Task: estimate the PBEsol result for tetragonal Mg4SiGe (P4/mmm).
Answer: cell volume per atom 21.3 Å³ per atom

Q: What does PBE0@PBE give for rocksalt RbBr (Fm-3m) (under biaxial strain of +2% in the (001) plane, other dimensions fixed)?
A: The theoretical VBM–CBM gap is 6.14 eV.
Experimentally, unstrained RbBr (rocksalt, Fm-3m) has a band gap of 7.4 eV.

Q: What does PBE give for rhombohedral scandium telluride (Sc4Te3) (R-3m)?
A: The formation energy per atom is -0.91 eV/atom.

Q: What does PBEsol give for ZnIn2O4 (Pnma) (at 6 GPa)?
A: The a is 10.41 Å, the unit cell dimension b is 3.232 Å, the c is 10.18 Å, the mass density is 6.962 g/cm^3, the ⟨dNN⟩ is 1.986 Å and the shortest bond length from O to its first coordination sphere is 1.861 Å.